First-principles data

| Formula | Symmetry | Case | Functional | Result |
|---|---|---|---|---|
| Zn₄SSePoTe | I4̄ | - | PET-MAD-S 1.6 (machine-learned potential) | bulk modulus 54 GPa |
| YIr$_{2}$GaSi | #129 | Sc atom occupying an Y lattice site, 1 in 8 | r2SCAN | substitution energy 0.40 eV |